DFT results

crystal & space group & method & calculated E_g [eV] \\
\hline
palmierite-type Ba3Nb2O8 & No. 166 & DFT-HSE06 & 6.1 \\